DFT results

At the r2SCAN+rVV10 level, a metal-ferroelectric-metal stack of (001)-oriented P4mm PbTiO3 and Ag(001) electrodes at zero bias (17 cation planes thick, ending in PbO, fcc Ag strained to fit the film, abrupt single-domain model, planes counted from the interface that the polarization points away from) (remark: not checked against measurements; the electrode is strained by up to 5.0%) shows a mean net Bader charge on the cations of cation layer 1 of 1.37 e, a mean net Bader charge on the cations of cation layer 2 of 2.32 e, a mean net Bader charge on the cations of cation layer 3 of 1.44 e, a mean net Bader charge on the cations of cation layer 4 of 2.31 e, a mean net Bader charge on the cations of cation layer 5 of 1.44 e and a mean net Bader charge on the cations of cation layer 6 of 2.31 e.

According to r2SCAN+rVV10, the TiN/o-ZrO2/TiN stack in short circuit ((001)-oriented Pca2_1 film, Ti-terminated (111) electrodes) (6 cation layers thick, rock-salt TiN strained to match the film, abrupt interfaces, single domain, polarization referenced to cubic fluorite, layers numbered from the interface the polarization points away from) (remark: not checked against measurements) has a mean net Bader charge on the cations of cation layer 1 of 2.19 e, a mean net Bader charge on the cations of cation layer 2 of 2.67 e, a mean net Bader charge on the cations of cation layer 3 of 2.68 e, a mean net Bader charge on the cations of cation layer 4 of 2.68 e, a mean net Bader charge on the cations of cation layer 5 of 2.64 e and a mean net Bader charge on the cations of cation layer 6 of 1.92 e.

According to r2SCAN+rVV10, the short-circuited Mo(110)/Pca2_1-Hf0.5Zr0.5O2(001)/Mo(110) heterostructure (8 cation planes thick, ordered alloy, bcc Mo strained to fit the film, abrupt single-domain model, polarization counted from cubic fluorite, with Y in place of all the outermost cations and 1/2 O removed for each outermost cation at its top interface, polarized toward the top interface, planes counted from the interface that the polarization points away from) (remark: not checked against measurements) has a mean net Bader charge on the cations of cation layer 1 of 2.43 e, a mean net Bader charge on the cations of cation layer 2 of 2.67 e, a mean net Bader charge on the cations of cation layer 3 of 2.67 e, a mean net Bader charge on the cations of cation layer 4 of 2.67 e, a mean net Bader charge on the cations of cation layer 5 of 2.67 e and a mean net Bader charge on the cations of cation layer 6 of 2.67 e.

According to r2SCAN+rVV10, a polar o-phase (Pca21) HfO2(001) capacitor with VO2-terminated SrVO3(001) top and bottom electrodes shorted together (8 cation planes thick, cubic perovskite SrVO3 strained to fit the film, abrupt single-domain model, polarization counted from cubic fluorite, planes counted from the interface that the polarization points away from) (remark: not checked against measurements; the electrode is strained by up to 7.2%; an electrode reconstructed) has a mean net Bader charge on the cations of cation layer 1 of 2.65 e, a mean net Bader charge on the cations of cation layer 2 of 2.66 e, a mean net Bader charge on the cations of cation layer 3 of 2.66 e, a mean net Bader charge on the cations of cation layer 4 of 2.66 e, a mean net Bader charge on the cations of cation layer 5 of 2.66 e and a mean net Bader charge on the cations of cation layer 6 of 2.66 e.

According to r2SCAN+rVV10, a shorted capacitor of polar (Pca21) Hf0.5Zr0.5O2 (001) between O-ended RuO2(100) electrodes (8 cation planes thick, ordered alloy, rutile RuO2 strained to fit the film, abrupt single-domain model, polarization counted from cubic fluorite, polarized from bottom to top, with one O moved from the film's outermost layer into the electrode at the top interface, one per 79 Å², neutral cell, planes counted from the interface that the polarization points away from) (remark: not checked against measurements; the moved atom left the layer that it was put in; the defect is spread over several sites; the film became distorted at an interface) has a mean net Bader charge on the cations of cation layer 1 of 2.65 e, a mean net Bader charge on the cations of cation layer 2 of 2.67 e, a mean net Bader charge on the cations of cation layer 3 of 2.68 e, a mean net Bader charge on the cations of cation layer 4 of 2.67 e, a mean net Bader charge on the cations of cation layer 5 of 2.67 e and a mean net Bader charge on the cations of cation layer 6 of 2.67 e.

According to r2SCAN+rVV10, a metal-ferroelectric-metal stack of (001)-oriented P4mm PbTiO3 and Pt(001) electrodes at zero bias (17 cation planes thick, ending in TiO2, fcc Pt strained to fit the film, abrupt single-domain model, with Sn in place of all the outermost cations at its top interface, polarized toward the top interface, planes counted from the interface that the polarization points away from) (remark: not checked against measurements) has a mean net Bader charge on the cations of cation layer 1 of 2.23 e, a mean net Bader charge on the cations of cation layer 2 of 1.43 e, a mean net Bader charge on the cations of cation layer 3 of 2.27 e, a mean net Bader charge on the cations of cation layer 4 of 1.42 e, a mean net Bader charge on the cations of cation layer 5 of 2.28 e and a mean net Bader charge on the cations of cation layer 6 of 1.42 e.

According to r2SCAN+rVV10, a metal-ferroelectric-metal stack of (001)-oriented P4mm BaTiO3 and Ir(001) electrodes at zero bias (17 cation planes thick, ending in BaO, fcc Ir strained to fit the film, abrupt single-domain model, planes counted from the interface that the polarization points away from) (remark: not checked against measurements) has a mean net Bader charge on the cations of cation layer 1 of 1.48 e, a mean net Bader charge on the cations of cation layer 2 of 2.25 e, a mean net Bader charge on the cations of cation layer 3 of 1.57 e, a mean net Bader charge on the cations of cation layer 4 of 2.28 e, a mean net Bader charge on the cations of cation layer 5 of 1.57 e and a mean net Bader charge on the cations of cation layer 6 of 2.28 e.

At the r2SCAN+rVV10 level, the short-circuited Ru(0001)/Pca2_1-Hf0.5Zr0.5O2(111)/Ru(0001) heterostructure (6 cation planes thick, ordered alloy, hcp Ru strained to fit the film, abrupt single-domain model, polarization counted from cubic fluorite, with Y in place of all the outermost cations and 1/2 O removed for each outermost cation at its top interface, polarized away from the top interface, planes counted from the interface that the polarization points away from) (remark: not checked against measurements) shows a mean net Bader charge on the cations of cation layer 1 of 2.12 e, a mean net Bader charge on the cations of cation layer 2 of 2.67 e, a mean net Bader charge on the cations of cation layer 3 of 2.67 e, a mean net Bader charge on the cations of cation layer 4 of 2.67 e, a mean net Bader charge on the cations of cation layer 5 of 2.67 e and a mean net Bader charge on the cations of cation layer 6 of 2.53 e.